Calculated properties

reaction Mo(CH3NCH2)(N(CH3)2)* → Mo(N(CH3)2)* + CH3NCH2* on Mo/Si-terminated tetragonal MoSi2(110)
functional: optB88-vdW//rev-vdW-DF2
remark: this method puts whole depositions too far uphill
reaction energy with each species adsorbed separately: 0.60 eV

reaction C2H6* → 2 CH3* on Al/Cu-terminated η2-CuAl(001) (axes b < c < a)
functional: rev-vdW-DF2
remark: not checked against measurements
reaction energy with each species adsorbed separately: -0.50 eV

otherwise clean InP(110) surface, reaction AsH2* → AsH* + H* (decomposition of an adsorbed fragment; the group's H moves to a surface P atom that is three or more bonds from its site) at two bonded surface atoms (In-AsH2 and P-H), in-plane supercell area 1.47 nm²
functional: HSE06-D3(BJ)//r2SCAN+rVV10
remark: not checked against measurements
energy of reaction: 0.61 eV

SiI2* dissociation to SiI* + I* on the CoSi2(110) surface exposing both Co and Si
functional: RPBE//rev-vdW-DF2
remark: not checked against measurements; an adsorbate has partly split
reaction energy with each species adsorbed separately: -0.71 eV

B/P co-doped amorphous silica (3 B and 2 P per 14 Si, Si28B6P4O75 supercell), reaction Si-O + HBr → Si-Br + H-O of one molecule with one Si-O bond, attack at Si 4-fold coordinated by O, leaving O linked to 1 B and 1 Si with a 140° bond angle, one 1.6 Å bond chosen for low product energy
functional: r2SCAN+rVV10
remark: this method missed its lab check on reaction energies; the glass is a bond-switching model
reaction energy relative to the gas-phase molecule and the pristine glass (negative = exothermic): -0.19 eV

Rh(100): cyclo[CCH2CHCHCCH2CHCH]* → cyclo[CCH2CHCHCCHCHCH]* + H*
functional: rev-vdW-DF2
remark: not checked against measurements
reaction energy with each species adsorbed separately: -0.11 eV

H transfer from adsorbed CH2CHCHC to the Si/Ti-terminated C54-TiSi2(131) surface (unit cell with a < b < c) to give CHCHCHC* and H*
functional: optB88-vdW//rev-vdW-DF2
remark: not checked against measurements
reaction energy with each species adsorbed separately: 0.04 eV

elementary step NH3(ad) → NH2(ad) + H(ad) on acac-modified Ru(10-15) (ligand density 1.8 nm⁻²), 1.69 nm² cell, acac: acetylacetonate
functional: rev-vdW-DF2
remark: not checked against measurements
reaction energy with each species adsorbed separately: -0.32 eV

elementary step NH3* → NH2* + H* on Cl-covered Mo(321) with 7.2 preadsorbed Cl atoms per nm², slab cell with a surface area of 1.11 nm²
functional: rev-vdW-DF2
remark: not checked against measurements
reaction energy with each species adsorbed separately: -0.72 eV

AlH–F bond-breaking step AlHF* → AlH* + F* on Al-terminated D023-ZrAl3(110)
functional: RPBE//rev-vdW-DF2
remark: this method puts whole depositions too far uphill
reaction energy with each species adsorbed separately: 0.12 eV

reaction Hf(CH3)2Cp2* + H* → Hf(CH3)Cp2* + CH4* on Hf/N-terminated HfN(100)
functional: rev-vdW-DF2
remark: this method puts whole depositions too far uphill; an adsorbed state has a lower form, perhaps behind a barrier
reaction energy with each species adsorbed separately: -0.61 eV

fluorinated rutile SnO2(110), with 4.7 terminal F and 4.7 bridging F per nm², etch step *SnF2 + HCl(g) → *SnF2-Cl + H (on 1 O) (HCl splitting its H-Cl bond), at a site with one Sn that starts bonded to O at 2.02, O at 2.02, O at 2.03, O at 2.03, F at 2.08 and F at 2.08 Å, 1.29 nm² cell
functional: HSE06-D3(BJ)//r2SCAN+rVV10
remark: not checked against measurements; sensitive to the slab's thickness
reaction energy from separated reactants to product: 0.95 eV

amorphous phase of Si2N2O, reaction Si-O + CH3OH → Si-OCH3 + H-O of one molecule with one Si-O bond, arithmetic mean across 3 typical bonds
functional: r2SCAN on r2SCAN+rVV10 geometries
remark: the same calculation in r2SCAN+rVV10 missed its lab check on reaction energies; a learned potential made the glass; at some sites the attacked bond doesn't fully break
reaction energy relative to the gas-phase molecule and the pristine glass (negative = exothermic): 2.74 eV

Si0.5Ge0.5(100)-(2×1), with one F on each dimer atom, etch step (*GeF)(*Si)2SiF + F(g) → (*Si)2SiF2 + *GeF• (F• breaking the Si-Ge dimer bond, from the Si side), at a site where one Si atom starts bonded to F at 1.59, Si at 2.35, Si at 2.36, Ge at 2.47 Å, 1.22 nm² cell
functional: RPBE//r2SCAN+rVV10
remark: not checked against measurements; one random arrangement of the alloy
reaction energy from the separated reactants to the product: -3.98 eV

reaction Ni(iPr-amd)2* + H* → Ni(iPr-amd)* + HiPr-amd* on Al-terminated Ni2Al3(10-11), HiPr-amd: N,N'-diisopropylacetamidine, iPr-amd: N,N'-diisopropylacetamidinate
functional: RPBE//rev-vdW-DF2
remark: this method puts whole depositions too far uphill
reaction energy with each species adsorbed separately: -0.92 eV

the reaction CH3C(CH2)NH2* → CH3C(CH)NH2* + H* on Al/Cu-terminated θ-CuAl2(101)
functional: rev-vdW-DF2
remark: not checked against measurements
reaction energy with each species adsorbed separately: -0.04 eV

the reaction HCN* → CN* + H* on Ni/Si-terminated NiSi(111)
functional: RPBE//rev-vdW-DF2
remark: not checked against measurements
reaction energy with each species adsorbed separately: 0.40 eV

Si(100)-(2×1), with one I on each dimer atom, etch step (*Si)2(*SiI)SiI + F(g) → (*Si)2SiIF + *SiI• (F• breaking the Si-Si dimer bond), 1.18 nm² cell
functional: RPBE//r2SCAN+rVV10
remark: not checked against measurements; includes the strain of a crowded layer
reaction energy from the separated reactants to the product: -2.72 eV

surface step Ni(CH2CHCH)(ads) → Ni(ads) + CH2CHCH(ads) on NiAl(100) with Al termination
functional: rev-vdW-DF2
remark: this method puts whole depositions too far uphill
reaction energy with each species adsorbed separately: -0.01 eV

amorphous phase of Si4O5N2, reaction Si-N + HCl → Si-Cl + H-N of one molecule with one Si-N bond, attack at Si bearing 2 O and 2 N, one 1.73 Å bond chosen as representative, leaving N attached to 3 Si with its other bonds 107° and 129° from it
functional: r2SCAN+rVV10
remark: this method missed its lab check on reaction energies; a learned potential made the glass; the attacked bond doesn't fully break
reaction energy relative to the gas-phase molecule and the pristine glass (negative = exothermic): 1.12 eV

amorphous phase of InGaZnO4, reaction In-O + H2S → In-SH + H-O of one molecule with one In-O bond, site: one bond selected for low TS energy, length: 2.09 Å, attacked In neighbours: 5 O, leaving O neighbours: 1 Zn + 2 In, angles to the bond at O: 93°, 132°
functional: rev-vdW-DF2 on r2SCAN+rVV10 geometries
remark: the same calculation in r2SCAN+rVV10 missed its lab check on reaction energies; a learned potential made the glass; other bonds change too; the search is unsure in glasses with a metal; the molecule falls apart with next to no barrier; includes a lasting rearrangement of the glass
reaction energy relative to the gas-phase molecule and the pristine glass (negative = exothermic): 0.35 eV

hydroxylated α-Al2O3(0001), with 15.3 bridging OH per nm², reaction O-H* + SiF4 → O-SiF3* + HF (first ligand exchange), A_cell = 1.37 nm²
functional: rev-vdW-DF2//r2SCAN+rVV10
remark: not checked against measurements
final-state energy with the by-product desorbed, referenced to the isolated reactants: -0.01 eV
ΔE from infinitely separated reactants to infinitely separated products for the best of the sites tested: -0.20 eV
net energy change for adsorption plus surface reaction, starting from separated reactants and excluding product desorption: -0.73 eV
E_des of the gas-phase product: 0.72 eV

CH3NH2* dissociation to CH2NH2* + H* on the RuAl(110) surface exposing both Al and Ru
functional: RPBE//rev-vdW-DF2
remark: not checked against measurements
reaction energy with each species adsorbed separately: 0.07 eV

CHNH* → HCN* + H* on Pt(111)
functional: rev-vdW-DF2
remark: not checked against measurements
reaction energy with each species adsorbed separately: 0.52 eV

amorphous phase of Ta3N5, reaction Ta-N + CH3OH → Ta-OCH3 + H-N of one molecule with one Ta-N bond, local geometry of one bond selected for a low transition state: length 1.98 Å, Ta–N–Ta angles involving it 95° and 159°, 5 N nearest neighbours at the attacked Ta, 3 Ta at the leaving N
functional: PBE0-D3(BJ) on r2SCAN+rVV10 geometries
remark: the same calculation in r2SCAN+rVV10 missed its lab check on reaction energies; a learned potential made the glass; the search is unsure in glasses with a metal; the attacked bond doesn't fully break
reaction energy relative to the gas-phase molecule and the pristine glass (negative = exothermic): 0.35 eV

reaction Si3H8* + F* -> SiH3SiH2SiH2* + HF* on silicon-terminated ZrSi2(021) (axis order c < a < b)
functional: rev-vdW-DF2
remark: not checked against measurements; an adsorbed state has a lower form, perhaps behind a barrier; a pose with a barely broken bond is lower
reaction energy with each species adsorbed separately: 0.18 eV

SiClI2* dissociation to SiClI* + I* on the Ti5Si3(0001) surface exposing both Si and Ti
functional: r2SCAN+rVV10//rev-vdW-DF2
remark: not checked against measurements; run without spin, with rev-vdW-DF2's change with spin added; the program warned about an electronic state
reaction energy with each species adsorbed separately: -1.52 eV

otherwise clean GaAs(001)-c(4×4)α, reaction C2H5* + H* → C2H6(g) (recombinative desorption) at the two atoms of one dimer (Ga-C2H5 and As-H), the dimer is the middle one of its block, 1.28 nm² cell
functional: r2SCAN+rVV10
remark: not checked against measurements; the surface rearranged as it relaxed
reaction energy to the separated products: -0.17 eV
energy of reaction to the adsorbed products (desorption not included): -0.45 eV
desorption energy of the gas-phase product: 0.27 eV

CHC(CF3)O* → CC(CF3)O* + H* on Ir(100)
functional: rev-vdW-DF2
remark: not checked against measurements
reaction energy with each species adsorbed separately: 0.24 eV

SiH3Cl* → SiH3* + Cl* on Si-terminated PtSi(011) (b < a < c) with 5.1 F nm⁻² preadsorbed, slab cell with a surface area of 1.58 nm²
functional: r2SCAN+rVV10//rev-vdW-DF2
remark: not checked against measurements; the surface itself rearranges; the layer rearranges into a higher form than its reference, and a lower one may exist
reaction energy with each species adsorbed separately: 0.09 eV

amorphous phase of LaAlO3, reaction La-O + H2 → La-H + H-O of one molecule with one La-O bond, single representative site, r(La–O) = 2.64 Å, 7 O on the attacked La, 2 Al + 1 La on the leaving O, angles to the bond 92°/113°
functional: PBE0-D3(BJ) on r2SCAN+rVV10 geometries
remark: the same calculation in r2SCAN+rVV10 missed its lab check on reaction energies; a learned potential made the glass; other bonds change too; the search is unsure in glasses with a metal; the attacked bond doesn't fully break
reaction energy relative to the gas-phase molecule and the pristine glass (negative = exothermic): 1.36 eV

H-terminated GaN(000-1) apart from the reaction site, reaction SiH3* + H* → SiH4(g) (recombinative desorption) at two neighbouring top atoms (N-SiH3 and N-H), H-covered to 0.75 monolayer, 1.05 nm² periodic surface cell
functional: r2SCAN+rVV10
remark: not checked against measurements
reaction energy to the separated products: 5.23 eV